crystal; system; method; remark; result
bare Ru(0001) surface; "reaction Hf(NMe2)4 → C8H23HfN4* + H* (by C-H scission; Hf(NMe2)4 = tetrakis(dimethylamido)hafnium) at a full inhibitor layer of 1-hexene (bound by BuCHCH2 → C6H11* + ½ H2; 4.4 per nm²), less one molecule per cell,, 1.57 nm² cell, gas at 10 Pa"; transition-state theory on r2SCAN+rVV10; "not checked against measurements; assumes that the H is carried off; with estimated vibrations"; "lg(r_net / s⁻¹) per site, competing pathways excluded, T = 150 °C -6.6; lg(r_net / s⁻¹) per site, competing pathways excluded, T = 250 °C -6.6; lg(r_net / s⁻¹) per site, competing pathways excluded, T = 350 °C -6.6"
amorphous HfO2 with 6.7 OH/nm²; "reaction [C4H9S]* + ZnEt2 → Et* + [C4H9S]ZnEt (ZnEt2 = diethylzinc) at a full inhibitor layer of butanethiol (bound by BuSH + OH* → C4H9S* + H2O; 3.3 per nm²), 1.19 nm² cell, gas at 10 Pa"; transition-state theory on optB88-vdW//r2SCAN+rVV10; "not checked against measurements; from a constrained structure, not a true saddle; in the adsorbed product the ligand only bridges to the surface; one patch of a glass that a learned potential made; the constraint may raise the top; with estimated vibrations"; "lg(r_net / s⁻¹) per site, competing pathways excluded, T = 150 °C -7.2; lg(r_net / s⁻¹) per site, competing pathways excluded, T = 250 °C -4.9; lg(r_net / s⁻¹) per site, competing pathways excluded, T = 350 °C -3.4"
clean (100)-oriented TiN surface; "reaction RuCpEt(CO)2 → RuC9H10O2* (in which its C bonds to the surface's N; RuCpEt(CO)2 = dicarbonyl(cyclopentadienyl)(ethyl)ruthenium), 1.16 nm² cell, gas at 10 Pa"; transition-state theory on r2SCAN+rVV10; "this method missed its lab check on sticking probabilities; the product can fall back, so it assumes a further step that takes 1 s; the saddle may be that of another motion"; "lg(r_net / s⁻¹) per site, competing pathways excluded, T = 150 °C -5.0; lg(r_net / s⁻¹) per site, competing pathways excluded, T = 250 °C -4.2; lg(r_net / s⁻¹) per site, competing pathways excluded, T = 350 °C -5.1; lg(r_net / s⁻¹) per site, competing pathways excluded, T = 450 °C -6.6"
bare Cu(111); "reaction Ru(chd)(CO)3 → Ru(chd)(CO)2* + CO* (Ru(chd)(CO)3 = tricarbonyl(1,3-cyclohexadiene)ruthenium) at a full inhibitor layer of acetic acid (bound by AcOH → C2H3O2* + ½ H2; 6.7 per nm²), less one molecule per cell,, 1.48 nm² cell, gas at 10 Pa"; transition-state theory on rev-vdW-DF2//r2SCAN+rVV10; "not checked against measurements; an unconfirmed saddle; the product can fall back, so it assumes a further step that takes 1 s; with estimated vibrations"; "lg(r_net / s⁻¹) per site, competing pathways excluded, T = 150 °C -20.9; lg(r_net / s⁻¹) per site, competing pathways excluded, T = 250 °C -19.6; lg(r_net / s⁻¹) per site, competing pathways excluded, T = 350 °C -18.8"
bare W(110) surface; "reaction MoO2Br2 → MoO2Br* + Br* at a full inhibitor layer of butanethiol (bound by BuSH → C4H9S* + ½ H2; 6.1 per nm²), 1.48 nm² cell, gas at 10 Pa"; transition-state theory on optB88-vdW//r2SCAN+rVV10; "not checked against measurements; from a constrained structure, not a true saddle; the adsorbed precursor is ionized, so this holds only at about one per cell; the inhibitors move aside, over an unknown barrier; the top may be a constrained point on the way into the layer; with estimated vibrations"; "lg(r_net / s⁻¹) per site, competing pathways excluded, T = 250 °C -23.3; lg(r_net / s⁻¹) per site, competing pathways excluded, T = 400 °C -18.3; lg(r_net / s⁻¹) per site, competing pathways excluded, T = 550 °C -15.1"
α-cristobalite SiO2(101) with 4.9 single silanols per nm²; "reaction O-[C3H9Si]* + MoCl5 → O-MoCl4* + [C3H9Si]Cl at a full inhibitor layer of (dimethylamino)trimethylsilane (bound by SiMe3(NMe2) + H* → SiC3H9* + C2H7N; 2.5 per nm²), less one molecule per cell,, 1.63 nm² cell, gas at 10 Pa"; transition-state theory on optB88-vdW//r2SCAN+rVV10; "not checked against measurements; an unconfirmed saddle; with estimated vibrations"; "lg(r_net / s⁻¹) per site, competing pathways excluded, T = 250 °C -19.0; lg(r_net / s⁻¹) per site, competing pathways excluded, T = 400 °C -15.2; lg(r_net / s⁻¹) per site, competing pathways excluded, T = 550 °C -12.8"